DFT results

## calcite-type chromium(III) borate, Cr-site Sn, 1 in 8
LDA+U results
total spin magnetic moment of the cell: 22 μ_B
maximum atom-resolved spin moment: 3.048 μ_B

## HfSnO4 [Cmmm], N substituting for O (next to 2 Hf and 1 Sn), 1 in 16
PBE results
total spin magnetic moment of the cell: 1 μ_B